{"formula": "Cu2SnBr6", "sg": "R-3", "case": "at 4 GPa", "xc": "HSE06+D3", "remark": "without LO-TO splitting", "top optical phonon [cm-1]": 227}
{"formula": "Li2CdGeSe4", "sg": "I-42m", "xc": "GGA-PBEsol", "remark": "without LO-TO splitting", "top optical phonon [cm-1]": 278}